DFT results

With r2SCAN meta-GGA, we obtain for NaBeP [P63/mmc] a formation energy from the elements of -0.59 eV per atom.

With r2SCAN meta-GGA, we obtain for CaMgIn$_2$ [Fm-3m] a formation energy from the elements of -0.38 eV per atom.

Calculations on Li3SbSe4 [I-42m] with DFT-LDA yield a formation energy from the elements of -0.73 eV per atom.

With r2SCAN meta-GGA, we obtain for MgHg4Se2Te3 [I-4m2] a formation energy from the elements of -0.37 eV per atom.

With MS0, we obtain for Lu$_3$SnC [Pm-3m] a formation energy from the elements of -0.68 eV per atom.

Calculations on CdZn$_5$S$_6$ [R3m] with HSE06 hybrid DFT (remark: doubtful: it includes the strain energy of another functional's geometry) yield a formation energy from the elements of -0.93 eV per atom.

With mBEEF, we obtain for Ta$_3$Nb$_5$ [P4/mmm] a formation energy from the elements of 0.00 eV per atom.

Calculations on SrSiF [R-3m] with r2SCAN meta-GGA yield a formation energy from the elements of -2.29 eV per atom.

With r²SCAN+D3(BJ)-ATM, we obtain for V$_3$C [Cmcm] a formation energy from the elements of -0.44 eV per atom.

With r²SCAN+D3(BJ), we obtain for TlSeO$_3$F [P2$_1$/m] a formation energy from the elements of -1.09 eV per atom.

With DFT (PBEsol), we obtain for Sr4CdS5 [I4/mmm] a formation energy from the elements of -1.84 eV per atom.

Calculations on FrCsIn$_2$S$_4$ [C2] with r2SCAN meta-GGA yield a formation energy from the elements of -1.15 eV per atom.

Calculations on W$_3$Al [Pm-3n] with TM yield a formation energy from the elements of -0.06 eV per atom.

Calculations on TiTaMo$_2$ [F-43m] with BEEF-vdW yield a formation energy from the elements of -0.06 eV per atom.

Calculations on MgZrZn2 [Fm-3m] with MACE-MPA-0 (machine-learned potential) yield a formation energy from the elements of -0.21 eV per atom.

With PET-OMat-S (machine-learned potential), we obtain for AuPd2Sn [P4/mmm] a formation energy from the elements of -0.37 eV per atom.

With vdW-DF2, we obtain for YHfPtPd [F-43m] a formation energy from the elements of -0.93 eV per atom.

Calculations on chromium diboride [R-3m] with HSE06 hybrid DFT yield a formation energy from the elements of -0.08 eV per atom. Measurements on CrB2 (C32, hexagonal, P6/mmm) find a formation enthalpy of -31 kcal/mol.

With DFT (PBEsol), we obtain for Li$_2$InGaSe$_4$ [I-4] a formation energy from the elements of -0.86 eV per atom.

With HSE06 hybrid DFT, we obtain for ZrMoN [Pmn2$_1$] a formation energy from the elements of -0.80 eV per atom.

With HSE06 hybrid DFT, we obtain for Y$_5$AlN$_6$ [Cmmm] a formation energy from the elements of -1.57 eV per atom.

With HSE06 hybrid DFT, we obtain for ScGa$_2$Zr$_3$N$_6$ [C2/m] a formation energy from the elements of -1.16 eV per atom.

Calculations on In$_6$GaPAs$_6$ [R3m] with DFT (PBEsol) yield a formation energy from the elements of -0.19 eV per atom.

With DFT-LDA, we obtain for InGaAlSb$_3$ [Cc] a formation energy from the elements of -0.15 eV per atom.